First-principles data

Compound & Space group & Case & Theory & Electron affinity [eV] \\
\hline
AlInPSb(11$\bar{2}$0) surface & R3m & 10.5 Å film & rev-vdW-DF2 & 4.53 \\